r²SCAN+U gives Cs2K4Cu2O5 [C2] a largest spin moment within a sphere of 0.56 μB and a best other order less best altermagnet of -9.3 meV per magnetic atom. r²SCAN+rVV10 gives orthorhombic Au2SrAs4 [Fddd] a field gradient Vzz (Sr) of -4.05 ×10²¹ V/m², a field gradient's asymmetry (Sr) of 0.50, a quadrupole coupling size (Sr) of 29.9 MHz, a highest NQR line (Sr) of 4.88 MHz, a field gradient Vzz (As) of -18.2 ×10²¹ V/m² and a field gradient's asymmetry (As) of 0.46.